First-principles data

Task: estimate the Boltzmann equation in r²SCAN, with Na's mass set to 108 result for Na₂PtO₂ (Immm) (temperature: 300, mass of: Na, mass: 108.0).
Answer: off-diagonal share of the phonon thermal conductivity at 300 K from r2SCAN Boltzmann transport with one atomic species assigned a different mass 1.39 %, relative weight of four-phonon processes in the scattering of heat-conducting phonons at 300 K after changing the mass of one atomic species (r2SCAN Boltzmann transport) 18.1 %, mean free path above which phonons carry half of the heat at 300 K (Boltzmann transport equation, r²SCAN, altered mass for one element) 21.7 nm, a-axis lattice thermal conductivity κ_lat at 300 K with mass substitution on one element (r2SCAN, phonon BTE) 21.27 W/mK, r2SCAN lattice thermal conductivity κ_lat in the b direction at 300 K from the Boltzmann transport equation with one element's mass altered 6.02 W/mK and lattice thermal conductivity along the c axis at 300 K (BTE, r2SCAN, one element's mass modified) 4.75 W/mK

Q: What does r²SCAN+rVV10 give for Sn5S6 (C2/m)?
A: The mass density is 4.58 g/cm^3, the energy relative to competing phases is 75 meV per atom and the energy of cohesion is 3.70 eV/atom.

Task: estimate the r²SCAN result for Mg₄Pt₂GaGe (P4/mmm).
Answer: shear modulus G 37 GPa and Young's modulus 98 GPa

Q: What does r²SCAN+U give for Cu2ZnO4 (I41/amd)?
A: The E_form is -0.88 eV/atom.

Task: estimate the G0W0 from r²SCAN result for Hf₃TaC₄ (R-3m).
Answer: τe at 2 eV (G₀W₀) 11.6 fs, electron inelastic mean free path λ at 2 eV in the G0W0 approximation 8.0 nm, electron inelastic mean free path λ at 5 eV in the G0W0 approximation 2.1 nm, G0W0 hole lifetime at 2 eV 17.1 fs and hot-hole inelastic mean free path λh at 2 eV from one-shot GW 9.8 nm

Task: estimate the r²SCAN+U result for TiV₂O₆ (Cm).
Answer: mean atomic volume 10.9 Å³/atom

Q: What does r²SCAN+rVV10 give for Ti₂AlGe₃ (Amm2)?
A: The E_form is -0.50 eV/atom.

Task: estimate the r²SCAN result for KCuZrTe₃ (P2₁/m).
Answer: r2SCAN-BTE κl ∥ a at 300 K 0.38 W/mK, lattice thermal conductivity along the b axis at 300 K (BTE, r2SCAN) 1.32 W/mK, lattice thermal conductivity along the c axis at 300 K (BTE, r2SCAN) 0.55 W/mK, r2SCAN BTE mean free path Λ50 at 50% thermal conductivity accumulation at 300 K 6.9 nm, isotopically pure average lattice thermal conductivity at 300 K (r2SCAN, BTE) 0.79 W/mK and Γ_4ph/Γ_total of heat-carrying phonons at 300 K (r2SCAN, BTE) 26.9 %

Task: estimate the r²SCAN result for AlVO₄ (P-1).
Answer: band strength A of the most intense infrared absorption 773 km/mol per formula unit, total IR intensity per unit volume 83.96 km/mol per Å³, relative contribution of the strongest band to the total infrared intensity 13 % and highest zone-centre vibrational wavenumber excluding the longitudinal-optical (LO) shift 1057 cm⁻¹

Q: What does r²SCAN give for Ca₄GdSe₅ (I4/mmm)?
A: The mass density is 4.60 g/cm^3, the energy relative to competing phases is 14 meV per atom, the energy of cohesion is 4.75 eV/atom and the total density of states (TDOS) at EF is 0.20 per eV per atom.

Q: What does HSE give for CaZnOS (P6₃mc)?
A: The HSE06 lattice thermal conductivity in the a direction at 300 K from the phonon BTE is 7.20 W/mK, the lattice thermal conductivity along the b axis at 300 K from the Boltzmann transport equation with HSE06 is 7.20 W/mK, the κL,c (300 K, BTE, HSE06) is 5.49 W/mK, the MFP below which phonons contribute 50% of κ_lat at 300 K (HSE06, BTE) is 21.4 nm, the HSE06-BTE average κ_lat at 300 K with no isotope scattering is 6.76 W/mK and the fractional four-phonon scattering rate Γ4/Γ_tot of heat-carrying phonons at 300 K from the HSE06 Boltzmann transport equation (BTE) is 8.7 %.

Task: estimate the r²SCAN result for La5AlTe4 (I4/m).
Answer: phonon-limited resistivity at 300 K along the most conductive direction (r2SCAN) 32.94 μΩ cm

Q: What does r²SCAN+U give for SrSCl (Immm)?
A: The mean atomic volume is 27.7 Å³/atom.

Task: estimate the r²SCAN result for CrMnP₂ (Pmc2₁).
Answer: mass density 5.01 g/cm^3, energy relative to competing phases 23 meV per atom, energy of cohesion 3.91 eV/atom and total density of states (TDOS) at EF 0.46 per eV per atom

Q: What does r²SCAN give for CuCd₂GaS₄ (I-42m)?
A: The mean atomic volume is 21.8 Å³/atom.

Q: What does HSE give for Ag3Hg2In3Te8 (P-4) (temperature: 300)?
A: The phonon thermal conductivity in the direction of highest conductivity at 300 K from HSE06 Boltzmann transport calculations is 1.37 W/mK, the HSE06-BTE average κ_lat at 300 K with no isotope scattering is 1.34 W/mK, the fractional four-phonon scattering rate Γ4/Γ_tot of heat-carrying phonons at 300 K from the HSE06 Boltzmann transport equation (BTE) is 27.8 %, the MFP below which phonons contribute 50% of κ_lat at 300 K (HSE06, BTE) is 139.3 nm, the HSE06 lattice thermal conductivity in the a direction at 300 K from the phonon BTE is 1.37 W/mK and the lattice thermal conductivity along the b axis at 300 K from the Boltzmann transport equation with HSE06 is 1.37 W/mK.